Simulation summary

| crystal | symmetry | system | method | remark | result | lab value |
|---|---|---|---|---|---|---|
| AsP3 | R3m, rhombohedral | neutral vacant P site (site 3 of 3), 64-site supercell | r²SCAN+D3(BJ) | - | electronic density of states near the Fermi level (within about 0.4 eV) 0.138 states/eV per atom | - |
| Sc2Ti2N3 | P-1 | - | HSE06 | - | electronic density of states near the Fermi level (within about 0.4 eV) 0.283 states/eV per atom | - |
| Sr3Au9Ag2 | C2/m, monoclinic | Zn dopant on an Au site (8-fold site), 1-in-18 replacement | r²SCAN+rVV10 | - | electronic density of states near the Fermi level (within about 0.4 eV) 0.277 states/eV per atom | - |
| LaZnC | C2/m, monoclinic | - | SCAN+rVV10 | - | electronic density of states near the Fermi level (within about 0.4 eV) 0.650 states/eV per atom | - |
| TiCoCuAl | F-43m, cubic | W dopant on a Ti site, 1-in-8 replacement | TASK | - | electronic density of states near the Fermi level (within about 0.4 eV) 0.651 states/eV per atom | - |
| orthorhombic MnAl6 | - | W dopant on a Mn site, 1-in-4 replacement | optB88-vdW | - | electronic density of states near the Fermi level (within about 0.4 eV) 0.375 states/eV per atom | - |
| LaAu9Bi2 | C2/m | - | HSE06 | - | electronic density of states near the Fermi level (within about 0.4 eV) 0.364 states/eV per atom | - |
| PdAu2In | I-4m2 | - | HSE12s | - | electronic density of states near the Fermi level (within about 0.4 eV) 0.268 states/eV per atom | - |
| Pt5SSe5Te4 | P3m1, trigonal | Sb dopant on a Se site (site 4 of 5), 1-in-15 replacement | r²SCAN+D3(BJ) | - | electronic density of states near the Fermi level (within about 0.4 eV) 0.322 states/eV per atom | - |
| Sc2IrAl | Fm-3m, cubic | - | HSE06 | - | electronic density of states near the Fermi level (within about 0.4 eV) 0.263 states/eV per atom | - |
| La2AgAl7 | P4mm, tetragonal | neutral vacant Ag site, 40-site supercell | SCAN+rVV10 | - | electronic density of states near the Fermi level (within about 0.4 eV) 0.339 states/eV per atom | - |
| L12 TiAl3 | Pm-3m | Pt substituting for Al, 1 in 24 | optB88-vdW | - | electronic density of states near the Fermi level (within about 0.4 eV) 0.484 states/eV per atom | - |
| alpha-Nb2C | Pnma, orthorhombic | Si dopant on a C site, 1-in-8 replacement | r2SCAN | - | electronic density of states near the Fermi level (within about 0.4 eV) 0.440 states/eV per atom | - |
| Mg2YPt9 | P4/mmm | Cd substituting for Mg, 1 in 4 | r²SCAN+SOC | - | electronic density of states near the Fermi level (within about 0.4 eV) 0.755 states/eV per atom | - |
| Au2CuIn | I-4m2, tetragonal | Hg dopant on an In site, 1-in-9 replacement | r²SCAN+SOC | - | electronic density of states near the Fermi level (within about 0.4 eV) 0.289 states/eV per atom | - |
| Ir5Co3 | Cmmm, orthorhombic | - | r²SCAN+rVV10 | - | electronic density of states near the Fermi level (within about 0.4 eV) 1.094 states/eV per atom; spin polarization near the Fermi level -14.47 %; largest local magnetic moment (spin contribution) 1.961 μ_B | - |
| Ti4N2AsSb | P-6m2, hexagonal | - | mTASK | - | electronic density of states near the Fermi level (within about 0.4 eV) 0.444 states/eV per atom | - |
| Ti3PdNi3P4 | Pm, monoclinic | - | r2SCAN | - | electronic density of states near the Fermi level (within about 0.4 eV) 0.417 states/eV per atom | - |
| W2Ir3Co3 | Amm2, orthorhombic | Ag dopant on an Ir site (site 1 of 2), 1-in-12 replacement | PBEsol | - | electronic density of states near the Fermi level (within about 0.4 eV) 0.745 states/eV per atom; spin polarization near the Fermi level -3.53 %; net spin magnetisation per cell 3.61 μ_B; largest local magnetic moment (spin contribution) 0.799 μ_B | - |
| α-Fe | - | - | PBEsol | - | electronic density of states near the Fermi level (within about 0.4 eV) 0.929 states/eV per atom; spin polarization near the Fermi level 35.86 %; largest local magnetic moment (spin contribution) 2.142 μ_B | ordered moment 2.2 μB (bcc, for Fe, 0 K, neutron diffraction) |
| HfZr3Ta2W2Si4 | Pm, monoclinic | - | PBEsol | - | electronic density of states near the Fermi level (within about 0.4 eV) 0.300 states/eV per atom; excess enthalpy over a mechanical mixture of Pmn21 Hf2TaWSi2 and Pmn21 Zr2TaWSi2 0.054 meV/atom | - |
| ZrIBr2 | Cmcm, orthorhombic | - | rev-vdW-DF2 | - | electronic density of states near the Fermi level (within about 0.4 eV) 0.645 states/eV per atom | - |
| Sc2GeTe | R-3m, rhombohedral | Sb dopant on a Te site, 1-in-7 replacement | mBEEF | - | electronic density of states near the Fermi level (within about 0.4 eV) 0.242 states/eV per atom | - |
| SnGe13 | Imm2, orthorhombic | neutral vacant Ge site (site 2 of 7), 28-site supercell | LDA | - | electronic density of states near the Fermi level (within about 0.4 eV) 0.160 states/eV per atom | - |
| Pt2NiZn | P4/mmm, tetragonal | Ag dopant on a Ni site, 1-in-8 replacement | r2SCAN | - | electronic density of states near the Fermi level (within about 0.4 eV) 0.624 states/eV per atom; spin polarization near the Fermi level -42.04 %; net spin magnetisation per cell 8.934 μ_B; largest local magnetic moment (spin contribution) 0.960 μ_B | - |
| MoPt9In2 | P4/mmm, tetragonal | - | r²SCAN+SOC | - | electronic density of states near the Fermi level (within about 0.4 eV) 0.582 states/eV per atom | - |
| Sc5Ge3 | P6_3/mcm, hexagonal | - | v2-sregTM | - | electronic density of states near the Fermi level (within about 0.4 eV) 0.634 states/eV per atom | - |
| Pt3Ni5Ge3Si5 | Cm, monoclinic | Ag dopant on a Ni site (next to 3 Ge, 3 Ni, 1 Pt and 3 Si), 1-in-10 replacement | r2SCAN | - | electronic density of states near the Fermi level (within about 0.4 eV) 0.312 states/eV per atom | - |
| HgPbTe2 | P4/mmm, tetragonal | - | LDA | doubtful | electronic density of states near the Fermi level (within about 0.4 eV) 0.448 states/eV per atom | - |
| LaRhPdGa2 | I-4m2, tetragonal | Au dopant on a Pd site, 1-in-5 replacement | HSE06 | - | electronic density of states near the Fermi level (within about 0.4 eV) 0.468 states/eV per atom | - |
| ZrAuGaSn | Pmmm | - | PBEsol | - | electronic density of states near the Fermi level (within about 0.4 eV) 0.441 states/eV per atom | - |
| MgPd2 | Pnma | - | HSE06 | - | electronic density of states near the Fermi level (within about 0.4 eV) 0.188 states/eV per atom | - |